G0W0@r2SCAN (with r2SCAN's spin-orbit coupling added) gives GeSi$_{7}$ in P-43m a calculated least direct gap by G0W0 with spin-orbit coupling of 1.09 eV and a calculated excess of the least direct gap over the band gap by G0W0 with spin-orbit coupling of 0.00 eV.
G0W0@r2SCAN (with r2SCAN's spin-orbit coupling added) predicts that Ga2GeTe in I-42d has a calculated least direct gap by G0W0 with spin-orbit coupling of 1.01 eV and a calculated excess of the least direct gap over the band gap by G0W0 with spin-orbit coupling of 0.00 eV.
G0W0@r2SCAN (with r2SCAN's spin-orbit coupling added) gives γ-GeMg$_{2}$O$_{4}$ a calculated least direct gap by G0W0 with spin-orbit coupling of 6.62 eV and a calculated excess of the least direct gap over the band gap by G0W0 with spin-orbit coupling of 0.00 eV.
G0W0@r2SCAN (with r2SCAN's spin-orbit coupling added) predicts that GeS2 in P63mc has a calculated least direct gap by G0W0 with spin-orbit coupling of 1.75 eV and a calculated excess of the least direct gap over the band gap by G0W0 with spin-orbit coupling of 0.41 eV.
G0W0@r2SCAN (with r2SCAN's spin-orbit coupling added) predicts that NNaS$_{2}$Y$_{2}$ in P-3m1 has a calculated least direct gap by G0W0 with spin-orbit coupling of 3.21 eV and a calculated excess of the least direct gap over the band gap by G0W0 with spin-orbit coupling of 0.79 eV.
G0W0@r2SCAN (with r2SCAN's spin-orbit coupling added) predicts that K$_{2}$O$_{2}$Pb in P-1 has a calculated least direct gap by G0W0 with spin-orbit coupling of 3.51 eV and a calculated excess of the least direct gap over the band gap by G0W0 with spin-orbit coupling of 0.00 eV.
G0W0@r2SCAN (with r2SCAN's spin-orbit coupling added) predicts that Be2SnGeAs4 in I-4 has a calculated least direct gap by G0W0 with spin-orbit coupling of 1.70 eV and a calculated excess of the least direct gap over the band gap by G0W0 with spin-orbit coupling of 0.29 eV.
G0W0@r2SCAN (with r2SCAN's spin-orbit coupling added) gives O$_{9}$Sr$_{3}$Te$_{2}$ in P6$_{3}$/mmc a calculated least direct gap by G0W0 with spin-orbit coupling of 5.26 eV and a calculated excess of the least direct gap over the band gap by G0W0 with spin-orbit coupling of 0.00 eV.